DFT results

## CoNiO2 [R-3m, #166], ε_biax = -1.2% in the (11-20) plane
PBE results
atomic volume: 9 Å³/atom

## Cl2Mn [P-3m1, #164]
LDA results
remark: not the ground state
largest local spin magnetic moment μ_spin: 4.745 μB

## ordered Zr0.5Ti0.5Nb2N3 [C2, #5], ε_biax = -0.8% in the (001) plane
r2SCAN results
atomic volume: 11 Å³/atom

## ordered Ga2S1.5Se1.5 [P2/m, #10]
optB86b-vdW results
computed VBM–CBM gap: 0.0 eV

## Ga2LaO6Y [P4/mmm, #123]
r2SCAN results
atomic volume: 11 Å³/atom

## alpha-Ti
PBEsol results
lowest Γ-point phonon frequency excluding acoustic modes (imaginary reported as negative): 127.0 cm⁻¹

## AuCuSn8 [C222]
SevenNet-l3i5 (machine-learned potential) results
formation energy per atom: 0.0 eV/atom

## MoSSe, sheet, +3.6% uniaxial strain along the shortest lattice vector, other dimensions fixed
GFN1-xTB (tight binding) results
lowest Γ-point phonon frequency excluding acoustic modes (imaginary reported as negative): 166.3 cm⁻¹